## Fd-3m Ge_(1−x)Al_x with x = 0.463% (2.0×10²⁰ substitutional Al atoms per cm³), periodically doped with neutral impurities, r2SCAN cell parameters from before doping
r²SCAN results
mean linear lattice strain if the cell were freed: 0.013 %
linear lattice strain per dopant density: 0.63 Å³

## boron-doped SiGe (F-43m) with a dopant concentration of 2.2×10²⁰ atoms/cm³ (0.926% of the germanium replaced), ordered alloy phase, periodic dopants in the neutral charge state, lattice vectors of the r2SCAN-relaxed undoped host
r²SCAN results
remark: not checked against measurements
mean linear lattice strain if the cell were freed: -0.159 %
linear lattice strain per dopant density: -7.34 Å³
theoretical change in the band gap from the dopants' lattice strain alone: -0.007 eV

## In-doped 3C-SiC (F-43m, 7.6×10²⁰ cm⁻³, 1.56% of C sites substituted), periodically doped with neutral impurities, r2SCAN cell parameters from before doping
r²SCAN results
remark: not checked against measurements
mean linear lattice strain if the cell were freed: 0.569 %
linear lattice strain per dopant density: 7.52 Å³
theoretical change in the band gap from the dopants' lattice strain alone: 0.011 eV

## Fd-3m Ge_(1−x)P_x with x = 0.781% (3.4×10²⁰ substitutional P atoms per cm³), periodically doped with neutral impurities, r2SCAN cell parameters from before doping
r²SCAN results
remark: rough, as the carriers share unlike valleys
mean linear lattice strain if the cell were freed: 0.037 %
linear lattice strain per dopant density: 1.09 Å³

## β-Ga2O3 (C2/m) with Ti on 8.33% of the Ga sites (3.2×10²¹ cm⁻³), periodic array of neutral dopants, site beside 6 O, at the undoped r2SCAN lattice
r²SCAN results
remark: not checked against measurements
mean linear lattice strain if the cell were freed: 0.399 %
lattice strain along a if the cell were freed: 0.183 %
lattice strain along b if the cell were freed: 0.716 %
lattice strain normal to a and b if the cell were freed: 0.297 %
linear lattice strain per dopant density: 1.26 Å³
theoretical change in the band gap from the dopants' lattice strain alone: -0.093 eV

## F-doped SnO2 (P42/mnm, 3.12% of O sites substituted, 1.7×10²¹ cm⁻³), periodically doped with neutral impurities, r2SCAN cell parameters from before doping
r²SCAN results
remark: not checked against measurements
mean linear lattice strain if the cell were freed: 0.476 %
lattice strain along c if the cell were freed: 0.599 %
lattice strain perpendicular to c if the cell were freed: 0.415 %
linear lattice strain per dopant density: 2.76 Å³
theoretical change in the band gap from the dopants' lattice strain alone: -0.171 eV

## Sn-doped InGaZnO4 (R3m, 6.25% of Ga sites, 7.7×10²⁰ cm⁻³), crystal with layered Ga/Zn ordering, ordered array of neutral dopants, undoped r2SCAN cell
r²SCAN results
remark: not checked against measurements
mean linear lattice strain if the cell were freed: 0.312 %
lattice strain along c if the cell were freed: 0.218 %
lattice strain perpendicular to c if the cell were freed: 0.358 %
linear lattice strain per dopant density: 4.06 Å³
theoretical change in the band gap from the dopants' lattice strain alone: -0.034 eV

## 3C-SiC (F-43m) with N on 1.56% of the Si sites (7.6×10²⁰ cm⁻³), periodic array of neutral dopants, at the undoped r2SCAN lattice, site symmetry 3m
r²SCAN results
remark: not checked against measurements
mean linear lattice strain if the cell were freed: -0.133 %
linear lattice strain per dopant density: -1.76 Å³
theoretical change in the band gap from the dopants' lattice strain alone: -0.003 eV